SnTeS4, Bi substituting for Sn in a sheet, 1 in 12 | HSE | ionisation energy 6.39 eV
CdHfF6, (001) surface slab, about 8 Å thick, with Br for the outermost F | DFT-LDA | ionisation energy 7.87 eV
ordered ZrS1.75Se0.25, 2D form | HSE | ionisation energy 6.92 eV
BeZnTe2 (I-42d), (110) surface, 8.3 Å film | WC | ionisation energy 5.33 eV
Na2CrF4 (P21/c), (010) surface, 4.7 Å film | vdW-DF-C09 | ionisation energy 3.17 eV
Al2TeSe4 (I4/m), (101) surface, 9.7 Å film | HSEsol | ionisation energy 6.27 eV
SbAsTe3 (C2/m), 2D form, 2 layers | r2SCAN+D4 | ionisation energy 4.73 eV
RbTlS (P3m1), (11-20) surface, 6.4 Å film | r²SCAN | ionisation energy 3.99 eV
CsAuH3 (I4/mmm), (100) surface, 6.2 Å film | HSEsol | ionisation energy 6.01 eV
SrPb2Te3 (P-3m1), (11-20) surface, 11.5 Å film | r2SCAN+rVV10 | ionisation energy 4.56 eV
potassium bismuth disulfide (KBiS2) (P-3m1), (10-10) surface, 10.5 Å film | GGA-PBEsol | ionisation energy 4.99 eV
cadmium dichloride (CdCl2) (R-3m), 2D form, 1 layer | HSE06@PBE | ionisation energy 8.92 eV
K2Sn3Te5 (C2/m), (010) surface, 9.0 Å film | GGA-PBEsol | ionisation energy 4.49 eV
CuSnBiTe3 (P21/m), (010) surface, 4.2 Å film | GGA-PBEsol | ionisation energy 4.73 eV
Ga6P2As3Sb (Cm), (010) surface, 17.9 Å film | r²SCAN | ionisation energy 4.99 eV
ilmenite-type sodium manganese trichloride, (0001) surface, 12.3 Å film | HSE03 | ionisation energy 7.92 eV
RbNaS (P4/nmm), (100) surface, 9.3 Å film | sX-LDA | ionisation energy 3.99 eV
Cs2NiCl5 (I4mm), (100) surface, 18.0 Å film | DFT-LDA | ionisation energy 6.23 eV
CaWO4 (I41/amd), (100) surface, 3.7 Å film | r²SCAN | ionisation energy 7.77 eV
NaSrBi (P-62m), (10-10) surface, 21.6 Å film | HSE | ionisation energy 3.17 eV
Cu2HgSiSSe3 (Cm), (010) surface, 8.0 Å film | HSE | ionisation energy 6.31 eV
CoSI (C2/m), 2D form, 2 layers | r2SCAN+rVV10 | ionisation energy 5.25 eV
FrAsSe3 (P21), (100) surface, 14.8 Å film | r²SCAN | ionisation energy 4.04 eV
ordered In0.25Al0.75P (Cm), (010) surface, 7.9 Å film | r2SCAN+D4 | ionisation energy 5.92 eV